Relaxed structures from a DFT study of the reaction RuCl2(CO)3* → RuCl2(CO)2* + CO* on Al-terminated RuAl(100) precovered with 3.7 C2H5 per nm²

They can include metastable forms and reference structures, such as a clean host or a free molecule. Learned potentials proposed many of the starting structures, and made any amorphous part.

A slab (Al48C8H20Ru36), relaxed in rev-vdW-DF2 with the first 48 atoms held:
112
Lattice="10.7907 0 0 -4.1503 9.9606 0 0 0 27.5" pbc="T T F"
Al 0 0 6
Al 4.15 0.83 6
Al 8.3 1.66 6
Al 1.66 2.49 6
Al 5.81 3.32 6
Al -0.83 4.15 6
Al 3.32 4.98 6
Al 7.471 5.81 6
Al 0.83 6.64 6
Al 4.98 7.471 6
Al -1.66 8.3 6
Al 2.49 9.131 6
Ru 2.075 0.415 7.496
Ru 6.225 1.245 7.496
Ru -0.415 2.075 7.496
Ru 3.735 2.905 7.496
Ru 7.886 3.735 7.496
Ru 1.245 4.565 7.496
Ru 5.395 5.395 7.496
Ru -1.245 6.225 7.496
Ru 2.905 7.056 7.496
Ru 7.055 7.886 7.496
Ru 0.415 8.716 7.496
Ru 4.565 9.546 7.496
Al 0 0 8.993
Al 4.15 0.83 8.993
Al 8.3 1.66 8.993
Al 1.66 2.49 8.993
Al 5.81 3.32 8.993
Al -0.83 4.15 8.993
Al 3.32 4.98 8.993
Al 7.471 5.81 8.993
Al 0.83 6.64 8.993
Al 4.98 7.471 8.993
Al -1.66 8.3 8.993
Al 2.49 9.131 8.993
Ru 2.075 0.415 10.489
Ru 6.225 1.245 10.489
Ru -0.415 2.075 10.489
Ru 3.735 2.905 10.489
Ru 7.886 3.735 10.489
Ru 1.245 4.565 10.489
Ru 5.395 5.395 10.489
Ru -1.245 6.225 10.489
Ru 2.905 7.056 10.489
Ru 7.055 7.886 10.489
Ru 0.415 8.716 10.489
Ru 4.565 9.546 10.489
Al 0.013 0.016 11.975
Al 4.145 0.833 11.993
Al 8.295 1.661 11.966
Al 1.661 2.481 11.983
Al 5.817 3.32 11.97
Al -0.819 4.161 11.992
Al 3.307 4.969 11.993
Al 7.466 5.812 11.972
Al 0.827 6.653 11.987
Al 4.985 7.471 11.967
Al -1.652 8.294 11.996
Al 2.477 9.113 11.977
Ru 6.205 1.228 13.508
Ru -0.431 2.104 13.522
Ru 3.742 2.908 13.522
Ru 7.919 3.744 13.513
Ru 1.24 4.569 13.538
Ru 5.361 5.387 13.512
Ru -1.249 6.22 13.532
Ru 2.919 7.023 13.525
Ru 7.076 7.902 13.508
Ru 4.565 9.546 13.507
Ru 2.116 0.384 13.555
Ru 0.375 8.747 13.562
Al 0.012 0.03 14.774
Al 8.275 1.658 14.78
Al 1.665 2.471 14.76
Al 5.835 3.317 14.757
Al 7.446 5.812 14.761
Al 0.825 6.662 14.783
Al 5.003 7.473 14.775
Al 2.479 9.102 14.776
Al 4.165 0.869 15.098
Al -0.812 4.168 15.085
Al 3.297 4.945 15.077
Al -1.674 8.268 15.097
C 4.422 0.998 17.101
C -0.846 4 17.101
C 3.203 4.955 17.094
C -1.933 8.175 17.102
H 6.507 0.328 17.216
H 8.919 2.057 17.207
H 6.773 8.846 17.225
H 4.649 2.057 17.331
H 1.376 6.164 17.277
H -2.169 7.121 17.349
H 0.154 3.648 17.422
H 2.767 3.989 17.415
H 1.326 0.187 17.471
H 7.855 3.455 17.488
H -0.96 5.005 17.549
H 4.231 4.963 17.503
H 2.879 7.081 17.514
H 1.164 8.996 17.505
H 3.47 0.789 17.619
H -0.978 8.385 17.616
C 5.523 0.106 17.679
C 8.873 3.07 17.671
C 2.402 6.104 17.706
C -3.029 9.08 17.672
H 5.667 0.229 18.767
H 8.968 2.897 18.757
H 2.261 6.014 18.797
H -3.161 8.982 18.763
